Computed values

## Ta<sub>10</sub>SeS<sub>3</sub> (P4mm, #99)
r2SCAN+rVV10 results
energy width ΔE of the hyperbolic window: 0.00 eV
avg. Im ε<sub>inter</sub> for λ from 800 to 2500 nm: 41

## La4Bi2TeSe (P2/m)
r2SCAN+rVV10 results
energy width ΔE of the hyperbolic window: 0.00 eV
avg. Im ε<sub>inter</sub> for λ from 800 to 2500 nm: 3.2

## NiAl2Si (Pnma)
r2SCAN results
energy width ΔE of the hyperbolic window: 0.00 eV
avg. Im ε<sub>inter</sub> for λ from 800 to 2500 nm: 42

## Ca<sub>2</sub>CuZn<sub>4</sub>Ga<sub>3</sub> (P-4m2, #115)
r2SCAN results
energy width ΔE of the hyperbolic window: 0.00 eV
avg. Im ε<sub>inter</sub> for λ from 800 to 2500 nm: 32

## SrBi<sub>2</sub> (P2<sub>1</sub>/m, #11)
r2SCAN+rVV10 results
energy width ΔE of the hyperbolic window: 0.00 eV
avg. Im ε<sub>inter</sub> for λ from 800 to 2500 nm: 30

## Ni<sub>4</sub>PtGa<sub>3</sub> (Pmma, #51)
r2SCAN results
energy width ΔE of the hyperbolic window: 0.00 eV
avg. Im ε<sub>inter</sub> for λ from 800 to 2500 nm: 45

## Ba<sub>3</sub>Ag<sub>2</sub>Ga<sub>4</sub> (C2/m, #12)
r2SCAN results
energy width ΔE of the hyperbolic window: 0.00 eV
avg. Im ε<sub>inter</sub> for λ from 800 to 2500 nm: 31

## Ca<sub>2</sub>MgPt<sub>3</sub>Si<sub>4</sub> (P-4m2, #115)
r2SCAN results
energy width ΔE of the hyperbolic window: 0.00 eV
avg. Im ε<sub>inter</sub> for λ from 800 to 2500 nm: 29

## Hf4RuRh3 (P4/mmm)
r2SCAN results
energy width ΔE of the hyperbolic window: 0.00 eV
avg. Im ε<sub>inter</sub> for λ from 800 to 2500 nm: 20

## Mg<sub>3</sub>TiPd<sub>4</sub> (P4/mmm, #123)
r2SCAN results
energy width ΔE of the hyperbolic window: 0.00 eV
avg. Im ε<sub>inter</sub> for λ from 800 to 2500 nm: 41

## ZrCu4Zn4 (I4/mmm)
r2SCAN results
energy width ΔE of the hyperbolic window: 0.00 eV
avg. Im ε<sub>inter</sub> for λ from 800 to 2500 nm: 36

## La2RhGe6 (P-3m1)
r2SCAN results
energy width ΔE of the hyperbolic window: 0.00 eV
avg. Im ε<sub>inter</sub> for λ from 800 to 2500 nm: 41

## CaCuGe (P-6m2, #187)
r2SCAN results
energy width ΔE of the hyperbolic window: 0.33 eV
avg. Im ε<sub>inter</sub> for λ from 800 to 2500 nm: 9.5

## Sr<sub>2</sub>Ir<sub>3</sub>CuGe<sub>4</sub> (P-4m2, #115)
r2SCAN results
energy width ΔE of the hyperbolic window: 0.00 eV
avg. Im ε<sub>inter</sub> for λ from 800 to 2500 nm: 45

## Y2Sc2O (P4/mmm)
r2SCAN results
energy width ΔE of the hyperbolic window: 0.00 eV
avg. Im ε<sub>inter</sub> for λ from 800 to 2500 nm: 27

## Au<sub>3</sub>GaAl<sub>2</sub> (P2<sub>1</sub>/m, #11)
r2SCAN results
energy width ΔE of the hyperbolic window: 0.00 eV
avg. Im ε<sub>inter</sub> for λ from 800 to 2500 nm: 42

## Mg8Ir2Pt (Immm)
r2SCAN results
energy width ΔE of the hyperbolic window: 0.00 eV
avg. Im ε<sub>inter</sub> for λ from 800 to 2500 nm: 33

## CaAu<sub>2</sub>ZnAl<sub>2</sub> (P-3m1, #164)
r2SCAN results
energy width ΔE of the hyperbolic window: 0.58 eV
avg. Im ε<sub>inter</sub> for λ from 800 to 2500 nm: 25

## La<sub>2</sub>IrPdAs<sub>2</sub>O<sub>2</sub> (P-4m2, #115)
r2SCAN results
energy width ΔE of the hyperbolic window: 0.76 eV
avg. Im ε<sub>inter</sub> for λ from 800 to 2500 nm: 8.2

## MgZn<sub>3</sub>Al<sub>2</sub> (C2/c, #15)
r2SCAN results
energy width ΔE of the hyperbolic window: 0.00 eV
avg. Im ε<sub>inter</sub> for λ from 800 to 2500 nm: 59

## Ca<sub>3</sub>Ag<sub>2</sub>Zn<sub>4</sub> (C2/m, #12)
r2SCAN results
energy width ΔE of the hyperbolic window: 0.00 eV
avg. Im ε<sub>inter</sub> for λ from 800 to 2500 nm: 27

## HfRh<sub>6</sub>Sb (P4/mmm, #123)
r2SCAN results
energy width ΔE of the hyperbolic window: 0.00 eV
avg. Im ε<sub>inter</sub> for λ from 800 to 2500 nm: 44

## LaRuCuGa<sub>2</sub> (P4/nmm, #129)
r2SCAN results
energy width ΔE of the hyperbolic window: 0.00 eV
avg. Im ε<sub>inter</sub> for λ from 800 to 2500 nm: 41

## Pd5BiAs (P4/mmm)
r2SCAN results
energy width ΔE of the hyperbolic window: 0.00 eV
avg. Im ε<sub>inter</sub> for λ from 800 to 2500 nm: 27